DFT results

When CaLi2Ge (space group Fm-3m) is calculated with PBE, the net magnetic moment is 0.0 μB per atom.

When TiFeAs (space group I4/mmm) is calculated with r2SCAN (remark: the magnetic order is undecided), the net magnetic moment is 0.8 μB per atom.

We ran r2SCAN on cubic AlF3 and found that its net magnetic moment is 0.0 μB per atom.

We ran r2SCAN on CuGdAgI5 (space group Cc) (remark: the magnetic order is undecided) and found that its net magnetic moment is 0.9 μB per atom.

We ran r²SCAN+rVV10 on Re2HgO8 (space group P-3) and found that its net magnetic moment is 0.0 μB per atom.

When HfRb2F6 (space group P-3m1) is calculated with r2SCAN, the net magnetic moment is 0.0 μB per atom.

When Bi2GeTe4 (space group R-3m) is calculated with r²SCAN+D4, the net magnetic moment is 0.0 μB per atom.

We ran r2SCAN on Al3La2I15 (space group R32) and found that its net magnetic moment is 0.0 μB per atom.

When Bi2Sr2O3Se2 (space group C2) is calculated with r2SCAN, the net magnetic moment is 0.0 μB per atom.

When EuCu4P3 (space group P4/mmm) is calculated with r2SCAN, the net magnetic moment is 0.8 μB per atom.

When PtNa2P (space group P63/mmc) is calculated with r2SCAN, the net magnetic moment is 0.0 μB per atom.

When Li7SbTe2 (space group I4/mmm) is calculated with r²SCAN+rVV10, the net magnetic moment is 0.0 μB per atom.